Computed values

compound & symmetry & system & functional & remark & result \\
\hline
TaAlN2O & P4mm, #99 & under an applied pressure of 10 GPa & HSE06 hybrid DFT & doubtful & harmonic mean of the directional hole effective masses 0.614 m₀ \\
C5H4P2O3Te2 & P-1, #2 & - & r2SCAN+D3(BJ) & - & m_e* 3.42 m₀ \\
SnZn6SSe6 & R3m, #160 & - & r2SCAN meta-GGA & - & formation energy per atom -0.6 eV/atom \\
ZnCu2CdSc4 & R-3m, #166 & +1.5% (0001) biaxial strain & r2SCAN meta-GGA & - & strain component in the direction normal to (0001) -0.822 % \\